1. orthorhombic Bi2 O6 Se1 in No. 68: TASK median energy of the optical transitions 8.116 eV
2. hexagonal C1 Ga1 O1 Y1 in No. 186: HSE06+BSE median energy of the optical transitions 5.401 eV
3. Hf2N2Se in Immm: HSE06+BSE median energy of the optical transitions 5.229 eV
4. monoclinic B2 Li1 Na1 P4 Rb4 in No. 8, constrained to the K4NaLiB2P4 lattice: DFT (PBEsol) median energy of the optical transitions 4.153 eV